- dinickel boride [#140], (101) facet, film 8.0 angstroms in thickness: PBEsol vacuum work function 5.0 eV
- WMoSi4, thin film exposing the (100) face, film thickness ca. 8 Å, Miller indices {001} referred to the underlying tetragonal lattice: PBEsol vacuum work function 4.5 eV
- Hf2RuNi [Fm-3m], (110) surface, 9.1 Å film: rVV10 vacuum work function 4.3 eV
- HfZrN2 [#187], (11-20) facet, film 9.4 angstroms in thickness: LDA vacuum work function 3.4 eV